[DFT-PBEsol] Be5O4S (R3m, no. 160), neutral point defect Va(Be) (site 1 of 5), 40 atoms/cell: mean outward relaxation of the nearest neighbours around the defect = 0.156 Å, largest displacement of a host atom = 0.191 Å
[DFT-PBE] Ti4Al2CN (P-3m1, no. 164), neutral point defect Va(Ti) (next to 3 N), 32 atoms/cell: mean outward relaxation of the nearest neighbours around the defect = 0.086 Å, largest displacement of a host atom = 0.086 Å